{"formula": "reaction Hf(N(CH3)2)(Cp)* → Hf(Cp)* + N(CH3)2* on Hf/N-terminated HfN(100)", "xc": "rev-vdW-DF2", "Hf-N distance in the transition state (breaking bond) [Å]": 3.41, "magnitude of the transition state's imaginary frequency (rigid slab) [cm-1]": 164, "net Bader charge on the adsorbate in the transition state [e]": -0.50, "zero-point correction to the forward barrier [eV]": -0.04}